Crystal & Symmetry & System & Theory & Mean outward shift of the defect site's first shell of neighbours [Å] & Largest shift of a host atom [Å] \\
\hline
ordered TiSi$_{0.5}$Ge$_{0.5}$ & Pmmm & neutral antisite Ti on the Si sublattice, periodic cell with 32 atoms & GGA-PBE & -0.008 & 0.173 \\
ordered W$_{0.5}$Mo$_{0.5}$N & P6$_3$/mmc & neutral vacancy on the W sublattice, periodic cell with 32 atoms & r²SCAN & 0.038 & 0.212 \\
PbSnSSe & R3m & neutral vacancy on the S sublattice, periodic cell with 28 atoms & GGA-PBE & -0.038 & 0.166 \\
TiZr3SSe7 & P3m1 & neutral Se vacancy (site 1 of 7), 36-atom cell & PBE+D3(BJ) & 0.253 & 0.277 \\
alpha-cristobalite SiO$_2$ & - & neutral vacancy on the O sublattice, periodic cell with 24 atoms & GGA-PBE & -0.304 & 0.783 \\
Sn$_2$HfGeSi$_2$N$_8$ & Pm & neutral vacancy on the N sublattice (site 1 of 8), periodic cell with 28 atoms & LDA & -0.165 & 0.291 \\
ordered Hf$_{0.25}$Zr$_{0.5}$Ti$_{0.25}$N & Pmm2 & neutral vacancy on the N sublattice (site 3 of 4), periodic cell with 32 atoms & r²SCAN & 0.056 & 0.078 \\
GeSi$_{11}$ & Cm & neutral vacancy on the Si sublattice (site 9 of 11), periodic cell with 36 atoms & GGA-PBE & -0.146 & 0.209 \\
ZnSiAsSb & R3m & neutral vacancy on the As sublattice, periodic cell with 28 atoms & GGA-PBEsol & 0.026 & 0.530 \\
ordered Cd$_{0.4}$Zn$_{0.6}$S & Cm & neutral vacancy on the Zn sublattice (site 2 of 3), periodic cell with 30 atoms & GGA-PBE & 0.061 & 0.108 \\
ordered W$_{0.5}$Mo$_{0.5}$SSe & P3m1 & neutral vacancy on the S sublattice (site 1 of 4), periodic cell with 36 atoms & r²SCAN+D3(BJ) & 0.010 & 0.106 \\
ordered Ge$_{0.875}$Sn$_{0.125}$ & Pmn2$_1$ & neutral vacancy on the Ge sublattice (site 6 of 7), periodic cell with 32 atoms & r²SCAN & -0.194 & 0.463 \\
Th$_2$Ga & I4/mcm & neutral vacancy on the Ga sublattice, periodic cell with 24 atoms & r²SCAN & 0.024 & 0.096 \\
GaAl$_5$P$_6$ & P1 & neutral antisite Ga on the Al sublattice (site 3 of 5), periodic cell with 48 atoms & GGA-PBEsol & -0.004 & 0.005 \\
Hg3Zn2SeTe4 & Cm & neutral Zn vacancy (next to 3 Se and 1 Te), 30-atom cell & GGA-PBEsol & 0.079 & 0.351 \\
MoAl$_5$ & P6$_3$22 & neutral vacancy on the Mo sublattice, periodic cell with 48 atoms & r²SCAN & 0.006 & 0.054 \\
Sc$_2$MnGeTe$_5$ & P3m1 & neutral vacancy on the Te sublattice (site 3 of 5), periodic cell with 36 atoms & rev-vdW-DF2 & 0.036 & 0.122 \\
TaMoS$_4$ & P$\bar{6}$m2 & neutral antisite Ta on the Mo sublattice, periodic cell with 24 atoms & PBE+D3(BJ) & 0.027 & 0.028 \\
ZrNbCN & P4/mmm & neutral vacancy on the C sublattice, periodic cell with 32 atoms & GGA-PBE & 0.076 & 0.133 \\
CuZnO$_2$ & P3m1 & neutral vacancy on the O sublattice (site 1 of 6), periodic cell with 48 atoms & r²SCAN & 0.384 & 0.454 \\
ordered NbAs$_{0.5}$P$_{0.5}$ & Imm2 & neutral vacancy on the As sublattice, -0.75% biaxial strain in the (001) plane ({001} in the parent tetragonal cell), 36-atom supercell & GGA-PBEsol & -0.021 & 0.041 \\
ordered Sn$_{0.125}$Si$_{0.375}$Ge$_{0.5}$ & R3m & neutral antisite Si on the Sn sublattice, periodic cell with 32 atoms & GGA-PBE & -0.161 & 0.191 \\
SrN$_2$ & I4/mmm & neutral vacancy on the Sr sublattice, periodic cell with 24 atoms & r²SCAN & 0.047 & 0.055 \\
IrRh$_2$Al$_3$ & Cmmm & neutral antisite Al on the Ir sublattice, periodic cell with 24 atoms & LDA & 0.072 & 0.093 \\